Crystal & Symmetry & Case & Functional & V/N [Å^3/atom] \\
\hline
Fe₂MoO₆ & #60 & - & r²SCAN+U & 10.5 \\
Cs4PH2I3 & Fmm2 & - & r²SCAN & 38.6 \\
Nd₃Tb₃CrBiTe & #174 & - & GGA-PBEsol & 28.2 \\
Co₆InN₃ & #47 & - & r²SCAN & 11.1 \\
Ca₂SnPF₃ & #164 & - & r²SCAN & 18.1 \\
Ni₂Pd₃Au & #99 & - & r²SCAN & 14.0 \\
Sr₂Ca₃O₅ & #166 & - & r²SCAN & 15.1 \\
Sr₃Cu₂ZnSc₃F₁₈ & #2 & no spin & r²SCAN & 13.2 \\